Simulation summary

GaRu₂V [P4/mmm, No. 123]
functional: TPSS
theoretical energy gap: 0.00 eV

In₄SbSe₃ [I4/mmm, No. 139], biaxially strained by +1% in the (001) plane
functional: LDA
electronic density of states near the Fermi level (within about 0.2 eV): 0.367 states/eV per atom

HfAg₂Rb₂Te₄ [C2/m, No. 12], biaxially strained by -1% in the (001) plane
functional: SOGGA
volume: 29.7 A^3/atom

SnCd₃Te₄ [Pm3̄m, No. 221], +1.5% shear deformation between [110] and [001]
functional: PBEsol
electronic density of states near the Fermi level (within about 0.2 eV): 0.209 states/eV per atom
ΔE vs. the undeformed cell: 0.361 meV/atom
tangential stress: 0.294 GPa